Calculated properties

Crystal, Space group, Case, Method, Remark, Result
theta-Al2O3, C2/m, "C on O's site, site 4i at 0.5 0 0.76", r2SCAN with HSE06 band edges, further charges may be stable, N_unpaired (q = +4) 0.00; N_unpaired (q = +3) 1; N_unpaired (q = +1) 1; N_unpaired (q = 0) 0.00; N_unpaired (q = -1) 1; N_unpaired (q = -2) 0.00
InGaN2, I-42d, Ce on In's site, r2SCAN with HSE06 band edges, further charges may be stable, N_unpaired (q = +1) 0.00; N_unpaired (q = 0) 1
SrLaMgTaO6, Pc, W_Ta, r2SCAN with HSE06 band edges, -, N_unpaired (q = +1) 0.00; N_unpaired (q = 0) 1; N_unpaired (q = -1) 2; N_unpaired (q = -2) 3
Mo2O4(P2O7), Pnma, "Sb_Mo, direct coordinates -0.0 0.25 0.22, Wyckoff symbol 4c", r2SCAN with HSE06 band edges, -, N_unpaired (q = +2) 1; N_unpaired (q = +1) 0.00; N_unpaired (q = 0) 1; N_unpaired (q = -1) 0.00
Ca2Ge, Fm-3m, Li on Ca's site, r2SCAN with HSE06 band edges, -, N_unpaired (q = 0) 1; N_unpaired (q = -1) 0.00
CaMgB14, Imma, v_Ca, r2SCAN with HSE06 band edges, -, N_unpaired (q = +1) 1; N_unpaired (q = 0) 0.00; N_unpaired (q = -1) 1; N_unpaired (q = -2) 0.00
Dy(IO3)3, P21/c, interstitial O, r2SCAN with HSE06 band edges, -, N_unpaired (q = +3) 1; N_unpaired (q = +2) 2; N_unpaired (q = +1) 1; N_unpaired (q = 0) 0.00; N_unpaired (q = -1) 1; N_unpaired (q = -2) 0.00
Li8PbO6, R-3, Li_Pb, r2SCAN with HSE06 band edges, -, N_unpaired (q = -2) 1; N_unpaired (q = -3) 0.00
double perovskite La2MgTiO6, -, Al_Ti, r2SCAN with HSE06 band edges, -, N_unpaired (q = +1) 0.00; N_unpaired (q = 0) 1; N_unpaired (q = -1) 0.00
Na2PbI4, Cmmm, "O_I, 4g site at (0.24, 0, 0)", r2SCAN+rVV10 with HSE06 band edges, further charges may be stable, N_unpaired (q = 0) 1; N_unpaired (q = -1) 0.00
BaSr2O3, P-3m1, v_Sr, r2SCAN with HSE06 band edges, further charges may be stable, N_unpaired (q = 0) 0.00; N_unpaired (q = -1) 1; N_unpaired (q = -2) 0.00
cuprite (Cu2O), -, H_i, r2SCAN with HSE06 band edges, -, N_unpaired (q = +1) 0.00; N_unpaired (q = 0) 1; N_unpaired (q = -1) 0.00
KNaNdTaO5, P4/nmm, v_K, r2SCAN with HSE06 band edges, further charges may be stable, N_unpaired (q = 0) 1; N_unpaired (q = -1) 0.00
ordered MgSe0.5S0.5, R-3m, Yb_Mg, r2SCAN with HSE06 band edges, -, N_unpaired (q = +1) 1; N_unpaired (q = 0) 0.00
Y3Au3Bi4, I-43d, Y_i, r2SCAN+rVV10 with HSE06 band edges, further charges may be stable, N_unpaired (q = +3) 0.00; N_unpaired (q = +2) 1
Ca2GeSiN4, I-4, Al on Ge's site, r2SCAN with HSE06 band edges, -, N_unpaired (q = +3) 0.00; N_unpaired (q = +2) 1; N_unpaired (q = +1) 0.00; N_unpaired (q = 0) 1; N_unpaired (q = -1) 0.00